Simulation summary

hydroxyl-terminated monoclinic HfO2(-111) with 2.3 terminal and 2.3 bridged OH per nm², band of the bend of OH bonded to two Hf (mixed with the torsion of OH bonded to Hf; the 4th highest in wavenumber of 5 such; one mode per cell) at the reacting site after the step O-H* + HfI4 → O-HfI3* + HI, 1.3 nm² cell
functional: r²SCAN+rVV10
remark: the product may have lower forms
contribution of the assigned motion to the band: 65 %

α-cristobalite SiO2(101) surface with 4.9 NH2/nm², band of the scissor of NH2 bonded to Hf and Si (mixed with the scissor of NH2 bonded to Si; 2 modes per cell) at the reacting site after the step N-H* + HfCl4 → N-HfCl3* + HCl, 1.6 nm² cell
functional: r²SCAN+rVV10
remark: one of several forms of this termination; the product may have lower forms
contribution of the assigned motion to the band: 78 %

(0001)-oriented α-Al2O3 with a hydroxylated surface (15.3 bridging OH sites/nm²), band of the bend of OH bonded to Mo (mixed with the Mo-O stretch of O bonded to Al and Mo; one mode per cell) at the reacting site after the step O-MoF5* + H2O → O-MoF4(OH)* + HF (earlier: MoF6 binds at O-H and loses F as HF), 1.4 nm² cell
functional: r²SCAN+rVV10
remark: the product may have lower forms
contribution of the assigned motion to the band: 76 %

β-Si3N4(10-10) with 4.5 NH2 and 4.5 NH per nm², band of the wag of NH2 bonded to Si (mixed with the motion of the slab's own bonds; Si-N stretch of NH2 bonded to Si; 6 modes per cell), 1.3 nm² cell
functional: r²SCAN+rVV10
remark: less sure, as it couples to atoms that were held
contribution of the assigned motion to the band: 63 %

H-terminated Ge(100)-(2×1) (one H per dimer atom), band of the rock of CH2 bonded to C and N (mixed with the rock of CH3 bonded to C; the lower in wavenumber of 2 such; 2 modes per cell) at the reacting site after the step Ge-H* + Hf(NEtMe)4 → Ge-Hf(NEtMe)3* + HNEtMe, 1.3 nm² cell
functional: r²SCAN+rVV10
remark: the product may have lower forms
contribution of the assigned motion to the band: 46 %

Si(001)-(2×1):H surface (termination intact outside the sites involved), band of the wag of SiH2 bonded to C and Cl (one mode per cell) at the reacting site after the step SiH2Cl2(g) → SiH2Cl* + Cl* (at the two atoms of one dimer (bare Si and bare C)), 2.4 nm² cell
functional: r²SCAN+rVV10
remark: the product may have lower forms
contribution of the assigned motion to the band: 78 %

GaN(0001) with 0.75 ML OH and 0.25 ML H2O on the top-layer Ga atoms, band of the torsion of OH bonded to Ga (the 2nd highest in wavenumber of 4 such; 2 modes per cell), 1.0 nm² cell
functional: r²SCAN+rVV10
remark: the slab has an unscreened polarization field
contribution of the assigned motion to the band: 74 %